Simulation summary

## InGaZnO₄ in a low-density amorphous state at 4.75 g/cm³, H atom (of a hydroxyl; nearest O at 0.965 and 2.89 Å; its O has In at 2.13 Å (which has 5 O), In at 2.14 Å (6 O)) at interstitial H (charge +1; as a hydroxyl; nearest metals In at 2.6 Å, In at 2.7 Å, Zn at 3.0 Å, Zn at 3.6 Å and Zn at 3.8 Å)
LAK on r2SCAN geometries results
remark: such values missed their lab check, which had only other elements; a learned potential made the glass
²H quadrupole coupling constant C_Q: 0.309 MHz
quadrupolar asymmetry parameter η_Q: 0.06